First-principles data

At the HSE06 level, Pb3SSnTe3 (space group R3m, No. 160) (uniaxially strained by +2% along [0001]) shows a computed smallest direct gap of 0.978 eV, an energy relative to the unstrained cell of 1.106 meV/atom and a uniaxial stress, positive in tension of 0.515 GPa.
According to HSE06, CaIn2PbBr6 (space group R3) (-1.5% uniaxial strain along [0001]) has a computed smallest direct gap of 3.787 eV.